Calculated properties

- sodium nickel trifluoride (NaNiF3) [Pnma]: r²SCAN bulk modulus B 84 GPa